Simulation summary

formula, symmetry, case, theory, remark, result
Ti2AlC MAX phase, -, "Ir-on-Al substitution, 25% Ir", r2SCAN, -, lattice parameter along the a axis 3.030 angstrom; cell length c 13.60 angstrom; average distance from the dopant site to its 12 nearest neighbors 2.873 angstrom; volumetric strain based on volume per atom -2.421 %
HfPtPd2, I4/mmm, -, PBEsol, without LO-TO splitting, highest Γ-point phonon frequency 189 cm⁻¹
(100) RuIr4 surface, "I4/m, tetragonal", 15.1 Å film, LDA, -, WF 5.43 eV
SrThCl6, R-3, "(10-10) surface, 9.8 Å film", PBEsol, -, electron affinity χ 4.14 eV
BaCa2Au2, "Cmc2_1, orthorhombic", -, r2SCAN, -, electronic density of states near the Fermi level (within about 0.4 eV) 0.683 states/eV per atom
Heusler Co2MnGa, "Fm-3m, cubic", "W-on-Ga substitution, 1 in 8", r2SCAN+rVV10, -, electronic density of states near the Fermi level (within about 0.4 eV) 0.641 states/eV per atom; spin polarization ratio near the Fermi energy 16.97 %; total spin moment per cell 36.63 μB; largest local spin magnetic moment μ_spin 3.199 μB
ErMn2Si2, "I4/mmm, tetragonal", "Hf-on-Er substitution, 1 in 5", HSE06, "doubtful: the cells may be in different spin or electronic states, so their differences needn't come from the stated change", electronic density of states near the Fermi level (within about 0.4 eV) 0.402 states/eV per atom; spin polarization ratio near the Fermi energy -16.78 %; total spin moment per cell 36.09 μB; largest local spin magnetic moment μ_spin 2.914 μB
YZn4In, "Cmmm, orthorhombic", -, PBEsol, -, volume 17.9 A^3/atom